Computed values

Compound & Symmetry & Theory & Result \\
\hline
Ca$_2$Pd$_3$Sn$_2$ & R3m, No. 160 & OFR2 & density of states within about 0.2 eV of the Fermi level 0.558 states/eV per atom \\
CaAuSb & Amm2, No. 38 & PBEsol & density of states within about 0.4 eV of the Fermi level 0.326 states/eV per atom; highest zone-centre vibration of the computed cell 193.0 cm⁻¹ \\
Hf$_4$CoAg & P4/mmm, No. 123 & PBEsol+DMFT & largest lasting moment of a d shell in the paramagnet 0.523 μB; largest instantaneous moment of a d shell 1.503 μB; mass enhancement of the quasiparticles 1.489 \\
Rb$_2$AcYTe$_4$ & P2/m, No. 10 & r²SCAN+SOC & energy of formation -1.71 eV per atom \\